Task: estimate the r2SCAN+D3(BJ) result for Pd2PtNiS8 (C2/m).
Answer: formation energy -0.36 eV/atom

Q: What does GAM give for BiCuTlCl6(100) (C2, monoclinic) (10.4 Å thick)?
A: The largest spin moment on one atom is 0.455 μB.

Task: estimate the LDA result for Te replacing Sb in ordered InP0.75Sb0.25 (Amm2, orthorhombic) (1 out of 4).
Answer: computed gap between filled and empty levels 0.000 eV

Q: What does r²SCAN give for Cu replacing Zn in Zn2Ag2Au3 (C2/m, monoclinic) (1 out of 8)?
A: The lattice constant a is 9.024 Å, the lattice constant b is 3.996 Å, the lattice constant c is 6.485 Å, the mean distance from the doped site to its 12 nearest neighbours is 2.829 Å and the change in volume per atom is -0.573 %.

Task: estimate the GGA-PBEsol result for RhBa2(100) (P4_2/mnm, tetragonal) (10.7 Å thick).
Answer: computed band gap 0.00 eV

Q: What does MS0 give for the (100) surface of CsGaBr4 (Pnma) (18.2 Å film)?
A: The electron affinity is 2.70 eV.

Q: What does PET-OMat-S (machine-learned potential) give for Mg2FeGa3 (Cmcm)?
A: The bulk modulus is 90 GPa.

Task: estimate the GGA-PBEsol result for the neutral Hf vacancy (site 1 of 2) in Pd3Pt3Hf2 (P6_3/mmc, hexagonal) (supercell size: 32 atoms, reference: pure elements).
Answer: formation energy 6.52 eV

Task: estimate the HSE result for neutral B at an interstitial site in Zn7PdCa2 (P-4m2, tetragonal) (supercell size: 30 atoms, reference: pure elements) (remark: doubtful: it includes the strain energy of another functional's geometry).
Answer: formation energy 1.66 eV

Task: estimate the HSE result for In2NbTa2S6 (C2, monoclinic).
Answer: density of states within about 0.4 eV of the Fermi level 0.208 states/eV per atom

Task: estimate the WC result for the (100) surface of Ti2Pt3Zn (C2/m) (4.1 Å film).
Answer: net magnetic moment 0.02 μB/atom

Q: What does r2SCAN+rVV10 give for gallium niobate (I4_1md, tetragonal)?
A: The hole mass (harmonic mean over directions) is 1.843 m_e.